Simulation summary

r²SCAN run on Zn2PaPuO8 (Cmmm) finished: average electron effective mass = 5.70 m_e
r2SCAN+U run on CuFeAsO6 (C2/c) finished: calculated VBM–CBM gap = 0.52 eV
r²SCAN run on Ba2GaTaO6 (R-3m) finished: effective mass of conduction electrons within the a–b plane = 1.1 m_e, electron effective mass along c = 12 m_e
r²SCAN run on In5Ga4Sn2 (C2/m) finished: mean atoms-in-molecules (AIM) charge on In = 0.11 e, mean atoms-in-molecules (AIM) charge on Ga = -0.12 e, mean atoms-in-molecules (AIM) charge on Sn = -0.02 e
r2SCAN+rVV10 run on C28H34CuN4O6 (P-1) finished: magnetic moment = 0.01 Bohr magnetons per atom
r²SCAN run on Nd2TeO6 (P212121) finished: C44 = 49.9 GPa, C55 = 59.6 GPa, C66 = 70.5 GPa
r²SCAN run on CaYAgSe2S (Cmcm) finished: electron density-of-states effective mass = 0.82 m_e, CB effective density of states at 300 K = 1.9e+19 per cm³, splitting between the lowest and second-lowest conduction bands = 0.15 eV, hole mass = 0.86 m_e, effective hole mass for density of states calculations = 0.84 m_e, valence band effective density of states N_v at 300 K = 1.9e+19 per cm³
r2SCAN+rVV10 run on Ag3Sc3HfTe8 (R-3m) finished: mean atoms-in-molecules (AIM) charge on Ag = 0.32 e, mean atoms-in-molecules (AIM) charge on Sc = 1.68 e, mean atoms-in-molecules (AIM) charge on Hf = 1.89 e, mean atoms-in-molecules (AIM) charge on Te = -0.99 e